{"formula": "monoclinic HfTaS2Se2", "sg": "Pm, #6", "xc": "optB88-vdW", "mean atomic volume [Å³/atom]": 22.2}
{"formula": "tetragonal AuAg9In2", "sg": "P4/mmm, #123", "case": "In-site Pb, 1 in 4", "xc": "r2SCAN meta-GGA", "remark": "doubtful", "electronic density of states near the Fermi level (within about 0.4 eV) [states/eV per atom]": 0.295}
{"formula": "tetragonal ZrTi2N2O", "sg": "I4mm, #107", "xc": "PET-OMAD-S (machine-learned potential)", "mean atomic volume [Å³/atom]": 10.3}
{"formula": "rhombohedral ordered Sc0.5In0.5N", "sg": "R-3m, #166", "case": "neutral antisite Sc on the In sublattice, 32-atom cell", "xc": "DFT (PBE)", "avg. 1NN radial relaxation around the defect (+ outward, − inward) [Å]": -0.041, "greatest distance moved by any host atom [Å]": 0.060}
{"formula": "monoclinic ordered Ge0.25Si0.75O2", "sg": "C2, #5", "case": "O-site N (site 2 of 4), 12.5% N", "xc": "DFT-LDA", "total spin moment per cell [μB]": 1, "largest single-site spin moment (m_max) [μB]": 0.300}
{"formula": "rock-salt titanium carbide", "experimental value": "Poisson's ratio 0.185, longitudinal speed of sound 10.09 km/s (ceramic, 96% dense, pulse-echo ultrasonic), transverse speed of sound 6.1 km/s (ceramic, 96% dense, pulse-echo ultrasonic), Debye temperature 845 K (calorimetric)", "xc": "r2SCAN meta-GGA", "isotropic Poisson ratio (VRH)": 0.205, "isotropic aggregate VP [km/s]": 10.31, "transverse sound velocity vt of the polycrystalline aggregate [km/s]": 6.279, "Debye temperature ΘD from the average sound velocity [K]": 954.3}
{"formula": "monoclinic ordered Ge0.8Si0.2", "sg": "C2/m, #12", "case": "neutral missing Si atom, 30-atom cell, Ge-rich", "xc": "DFT (PBEsol)", "formation enthalpy [eV]": 2.68}
{"formula": "SiSn", "sg": "Cm", "case": "(010) surface, 4.2 Å film, hydrogen-capped", "xc": "r2SCAN meta-GGA", "theoretical Eg^dir [eV]": 2.038}
{"formula": "rhombohedral RbAuC2N2", "sg": "R-3, #148", "xc": "revPBE", "E_form [eV atom⁻¹]": -0.19}
{"formula": "beta-zirconium monosilicide", "sg": "Cmcm, #63", "case": "(010) slab, 4.9 Å film", "xc": "DFT (PBEsol)", "work function [eV]": 3.28}
{"formula": "ScInGaAlN4", "sg": "P2/m", "xc": "HSE06 hybrid DFT", "remark": "doubtful: it includes the strain energy of another functional's geometry", "enthalpy of mixing ΔH_mix from the P2/m end members ScIn2AlN4 and ScGa2AlN4 [meV per atom]": -5.971}
{"formula": "tetragonal K4IrO4", "sg": "I4/m, #87", "xc": "MACE-MPA-0+D3(BJ) (machine-learned potential)", "mean atomic volume [Å³/atom]": 18.0}
{"formula": "Co2TiSnO6", "sg": "R3", "xc": "DFT (PBEsol)", "ρ [g/cm³]": 5.971, "mean distance to the closest neighbouring atom [Å]": 1.967, "cell length a [Å]": 5.127, "c-axis length [Å]": 13.94, "average distance between Ti and its 6 nearest neighbours [Å]": 1.995, "average distance between Sn and its 6 nearest neighbours [Å]": 2.085}
{"formula": "orthorhombic InGa2P2As", "sg": "Imm2, #44", "xc": "revTPSS", "direction-averaged hole mass mh (harmonic mean) [m_0]": 0.157}
{"formula": "cubic ordered Mg0.5Zn0.5Al2O4", "sg": "F-43m, #216", "xc": "HSEsol", "theoretical band-gap energy [eV]": 6.28}
{"formula": "orthorhombic ordered Sc0.5Al0.25In0.25N", "sg": "Pmm2, #25", "xc": "DFT (PBE)", "remark": "doubtful: it includes the strain energy of another functional's geometry", "E_form [eV atom⁻¹]": -1.03}